{"formula": "bond cleavage in CH3CH2OH* to yield CH3CH2O* and H* on Mo(110) with an acetylacetonate adlayer of 2.3 ligands nm⁻²", "case": "1.75 nm² cell, acac: acetylacetonate", "xc": "optB88-vdW//rev-vdW-DF2", "remark": "the same calculation in rev-vdW-DF2 missed its lab check on clean surfaces' barriers; the layer has a lower arrangement that the search missed; the barrier may be too high, as the path starts above the reactants' lowest state; any barrier to entering the layer is left out", "ETS relative to the gas-phase reactant [eV]": -0.27}
{"formula": "CH3CH(CH3)OH* → CH3C(CH3)OH* + H* on Rh(111) already carrying 9.9 × 10¹⁴ F adatoms/cm²", "case": "in-plane cell area 1.01 nm²", "xc": "RPBE//rev-vdW-DF2", "remark": "the barrier may be too high, as the path starts above the reactants' lowest state; any barrier to entering the layer is left out; only an estimate, as no saddle converged", "ETS relative to the gas-phase reactant [eV]": 1.24}
{"formula": "(CH3)2NNH2* → CH3N(CH2)NH2* + H* on Ru(0001) precovered with 2.9 PF3/nm²", "case": "in-plane cell area 1.02 nm²", "xc": "r2SCAN+rVV10//rev-vdW-DF2", "remark": "the same calculation in rev-vdW-DF2 missed its lab check on clean surfaces' barriers; any barrier to entering the layer is left out", "ETS relative to the gas-phase reactant [eV]": -1.63}
{"formula": "reaction SiH3Cl* → SiH2Cl* + H* on Si-terminated PtSi(011) (axes b < a < c) precovered with 3.8 CH3 per nm²", "case": "in-plane cell area 1.58 nm²", "xc": "r2SCAN+rVV10//rev-vdW-DF2", "remark": "the same calculation in rev-vdW-DF2 missed its lab check on clean surfaces' barriers; any barrier to entering the layer is left out", "ETS relative to the gas-phase reactant [eV]": -0.20}
{"formula": "reaction Cu(dmap)2* → Cu(dmap)* + dmap* on Al-terminated θ-CuAl2(001) precovered with 16.4 H per nm²", "case": "1.83 nm² cell, dmap: 1-dimethylamino-2-propoxide", "xc": "optB88-vdW//rev-vdW-DF2", "remark": "the same calculation in rev-vdW-DF2 missed its lab check on clean surfaces' barriers; the surface itself rearranges; the layer rearranges into a higher form than its reference, and a lower one may exist; may include a further rebuilding of the surface; the top lies below the separated reactants or products", "ETS relative to the gas-phase reactant [eV]": -3.71}
{"formula": "the reaction AlH3(N(CH3)3)* → AlH2(N(CH3)3)* + H* on Al-terminated γ-TiAl(110) precovered with 8.8 CH3 per nm²", "case": "1.37 nm² cell", "xc": "r2SCAN+rVV10//rev-vdW-DF2", "remark": "the same calculation in rev-vdW-DF2 missed its lab check on clean surfaces' barriers; the surface itself rearranges; counts from the reactant's rearranged layer; the search may have missed a lower arrangement of the layer; may include a further rebuilding of the surface; the layer is metastable; the slab's lower magnetic state isn't used", "ETS relative to the gas-phase reactant [eV]": -0.91, "transition-state energy relative to that on the clean surface, both referenced to the gas phase [eV]": 1.03}
{"formula": "dissociation of adsorbed SiHCl3 into adsorbed SiCl3 and H on Br-covered, Si-terminated tetragonal WSi2(112) (6.4 Br nm⁻²)", "case": "in-plane cell area 1.24 nm²", "xc": "optB88-vdW//rev-vdW-DF2", "remark": "the same calculation in rev-vdW-DF2 missed its lab check on clean surfaces' barriers; the layer has a lower arrangement that the search missed; the barrier may be too high, as the path starts above the reactants' lowest state; the surface itself rearranges; the layer rearranges into a higher form than its reference, and a lower one may exist", "ETS relative to the gas-phase reactant [eV]": 1.12, "transition-state energy relative to that on the clean surface, both referenced to the gas phase [eV]": 1.11}
{"formula": "the reaction Co(iPr-dad)2* → Co(CH3CH(CH3)NCHCNCH(CH3)CH3)(iPr-dad)* + H* on Si-terminated CoSi2(111) precovered with 5.4 Cl per nm²", "case": "1.49 nm² cell, iPr-dad: 1,4-diisopropyl-1,4-diazabutadiene", "xc": "r2SCAN+rVV10//rev-vdW-DF2", "remark": "the same calculation in rev-vdW-DF2 missed its lab check on clean surfaces' barriers; the barrier may be too high, as the path starts above the reactants' lowest state; any barrier to entering the layer is left out", "ETS relative to the gas-phase reactant [eV]": -0.70}